tetragonal germanium phosphide (space group No. 107) by r2SCAN meta-GGA => current spin polarization (I_maj − I_min)/(I_maj + I_min) 0.00 %, minimum plasma frequency over all directions 3.09 eV, largest principal plasma frequency 9.78 eV, resistivity–mean free path product 11.3 10⁻¹⁶ Ω m², best-axis resistivity scaling figure of merit ρ0 × λ 8.0 10⁻¹⁶ Ω m², ρ0λ along the worst transport axis 65.9 10⁻¹⁶ Ω m²
Sr2Tl (space group No. 189) by r2SCAN meta-GGA => total magnetic moment per atom 0.24 μB/atom